According to r2SCAN, LiSc2O3 (I4/mmm) has a magnetic moment of 0.00 Bohr magnetons per atom.

According to r2SCAN, orthorhombic AlBeB6 (Cmce) has a magnetic moment of 0.00 Bohr magnetons per atom.

At the PBE0 level, triclinic SrClF5 (P-1) shows a magnetic moment of 0.00 Bohr magnetons per atom.

At the PBEsol level, tetragonal PbZn3Nd (I4mm) (remark: 4f moments left out) shows a magnetic moment of 0.00 Bohr magnetons per atom.

According to r2SCAN+rVV10, orthorhombic Mg3Y4Li (Pmmm) has a magnetic moment of 0.00 Bohr magnetons per atom.

According to r2SCAN, trigonal CaLi3Si8 (P-3m1) has a magnetic moment of 0.00 Bohr magnetons per atom.

At the HSE06 level, triclinic Al3InZnAs4Se (P1) shows a magnetic moment of 0.00 Bohr magnetons per atom.

According to rVV10, In2GeTe4 (R-3m) has a magnetic moment of 0.00 Bohr magnetons per atom.

According to r2SCAN, orthorhombic IrScSe3 (Pnma) has a magnetic moment of 0.00 Bohr magnetons per atom.

According to HSE06, trigonal InS9 (P-3) has a magnetic moment of 0.00 Bohr magnetons per atom.

According to r2SCAN, tetragonal SiP (I4/m) has a magnetic moment of 0.00 Bohr magnetons per atom.

According to r2SCAN+U, triclinic V2GaMnO8 (P-1) has a magnetic moment of 0.00 Bohr magnetons per atom.